{"compound": "V₂P₂O₇", "space_group": "C2/m, No. 12", "method": "r²SCAN + SOC", "magnetic anisotropy energy density [MJ/m³]": 0.046, "E_MAE [meV per magnetic atom]": 0.018}
{"compound": "La₂GeSe", "space_group": "Pmmn, No. 59", "method": "DFT-HSE06", "calculated energy band gap [eV]": 0.0}
{"compound": "La₃Ag₃Au", "space_group": "Imm2, No. 44", "method": "DFT-r2SCAN", "density of states at the Fermi energy [per eV per atom]": 0.81}
{"compound": "CsHg₃F₉", "space_group": "P6/mmm, No. 191", "method": "DFT-r2SCAN", "reflectance (λ = 450 nm) [%]": 6, "reflectance (λ = 550 nm) [%]": 19, "reflectance (λ = 633 nm) [%]": 28, "reflectance (λ = 650 nm) [%]": 29}
{"compound": "La3YAl2", "space_group": "Pmc21", "method": "DFT-r2SCAN", "number of 5d electrons per lanthanum atom in filled states": 2.3, "La 5d-band center vs. E_F (occupied states) [eV]": -1.44, "number of 4f electrons per lanthanum atom in filled states": 0.1, "La 4f-band center vs. E_F (occupied states) [eV]": -0.87, "number of 4d electrons per yttrium atom in filled states": 1.9, "Y 4d-band center vs. E_F (occupied states) [eV]": -1.35}
{"compound": "Sc₄NiPd₂", "space_group": "R3̄m, No. 166", "method": "DFT-r2SCAN", "electric field gradient (EFG) V_zz at nickel nuclei [×10²¹ V/m²]": 0.49, "(V_xx − V_yy)/V_zz at the Ni site": 0.00, "Ni NQCC (absolute value) [MHz]": 1.93, "highest nuclear quadrupole resonance frequency of nickel [MHz]": 0.963, "electric field gradient (EFG) V_zz at palladium nuclei [×10²¹ V/m²]": -1.04, "(V_xx − V_yy)/V_zz at the Pd site": 0.00}
{"compound": "TiNbIn₂", "space_group": "P4/mmm, No. 123", "method": "DFT-r2SCAN", "volume-normalised absorption cross-section of a small spherical particle in water over 400–700 nm [μm²/μm³]": 15, "volume-normalised absorption cross-section of a small spherical particle in water over 700–1350 nm [μm²/μm³]": 6.3}
{"compound": "RaSrCu3AmO7", "space_group": "Pmm2", "method": "DFT-r2SCAN", "net magnetization [μB/atom]": 0.0}